DFT results

Compound & Symmetry & Functional & AFQMC correction to the cohesive energy [eV atom⁻¹] \\
\hline
trigonal Bi₂SnO₆ & P312, no. 149 & AFQMC on cohesion (against r2SCAN) & 0.00 \\